Computed values

## Hf1 O6 Pb1 Sr2 in I4/m
DFT (PBE) results
remark: doubtful: it includes the strain energy of another functional's geometry
E_f: -2.51 eV/atom

## ordered MgS0.875Se0.125 in P3m1
RPBE results
remark: doubtful: it includes the strain energy of another functional's geometry
E_f: -1.32 eV/atom

## Zr3CN2 in C2/m, C2/m order with 56% unlike pairs
PET-OMat-S (machine-learned potential) results
E_f: -1.56 eV/atom

## Cu1 F4 Sb1 in Cmmm
LAK results
remark: doubtful: it includes the strain energy of another functional's geometry
E_f: -2.02 eV/atom

## Fe1 Ru1 in P4/nmm
DFT (PBEsol) results
E_f: 0.11 eV/atom

## Al1 Cu2 O4 Sc1 in P2/m
SevenNet-l3i5+D3(BJ) (machine-learned potential) results
E_f: -2.19 eV/atom

## Hf1 O6 Sn1 Sr2 in I4/m
DFT (PBE) results
remark: doubtful: it includes the strain energy of another functional's geometry
E_f: -2.81 eV/atom

## ordered ZrI1.5Br1.5 in Pm
PET-OMat-S+D3(BJ) (machine-learned potential) results
E_f: -1.48 eV/atom

## C1 Nb2 Si1 in R-3m
DFT (PBEsol) results
E_f: -0.49 eV/atom

## CdI2-type SiS2
PET-OMAD-S (machine-learned potential) results
remark: doubtful: it includes the strain energy of another functional's geometry
E_f: -0.66 eV/atom
observed: SiS2 (Ibam): formation enthalpy = -250.6 kJ/mol (298 K)

## Re1 Te2 in P63/mmc
DFT (PBE) results
remark: doubtful: it includes the strain energy of another functional's geometry
E_f: 0.29 eV/atom

## Nb2 Zr7 in P-6m2
DFT (PBE) results
E_f: 0.08 eV/atom

## Ag2TlSe2 in I4/mmm
vdW-DF-cx results
E_f: -0.14 eV/atom

## Fe1 Mg1 Te2 in P-4m2
revPBE results
remark: not the ground state
E_f: -0.26 eV/atom

## ordered In0.75Al0.25Sb0.25As0.75 in Pmm2
MS2 results
remark: doubtful: it includes the strain energy of another functional's geometry
E_f: -0.24 eV/atom

## Ge3Si3N8 in C2
SevenNet-l3i5 (machine-learned potential) results
E_f: -0.53 eV/atom